Computed values

Crystal, Case, Theory, Remark, Result
Ru(0001) slab with an ordered (2×2) overlayer of O adatoms in threefold hcp positions (¼ monolayer), "surface Ru atom (bonded to O and 9 Ru, and to 2 C of the adsorbate; 0.9 Å below the adsorbate-free surface's top heavy atom) beside the adsorbed product of the step Ru(dmbd)(CO)3 → C9H9O3Ru* + H* (Ru(dmbd)(CO)3 dissociates at a C-H bond of one of the diene's methyls; dmbd = 2,3-dimethylbutadiene), coverage 0.99 per nm²", r²SCAN ΔSCF on r²SCAN+rVV10 geometries, "its lab check passed, but had no case like this; the product may have lower forms", "core-level Ru 3d5/2 binding energy (from the Fermi level, calibrated to one measured line) 280.18 eV; core-level Ru 3d5/2 binding-energy shift (relative to the substrate's own line) 0.18 eV; initial-state part of the Ru 3d5/2 shift (relative to the substrate's own line) 0.23 eV; final-state (screening) part of the Ru 3d5/2 shift (relative to the substrate's own line) -0.05 eV"
pristine RuAl(110), "surface Ru atom (bonded to 6 Al and 4 Ru, and to Cl of the adsorbate; 0.1 Å above the adsorbate-free surface's top heavy atom; one of 2 alike) beside reacted SiCl2 (split into ClSi (on Al and Ru) and Cl (on Al and Ru)), coverage 1.00 per nm²", r²SCAN ΔSCF on r²SCAN+rVV10 geometries, "its lab check passed, but had no case like this; its calibration, in a metal, may not carry over; other products may be lower", "core-level Ru 3d5/2 binding energy (from the Fermi level, calibrated to one measured line) 278.65 eV"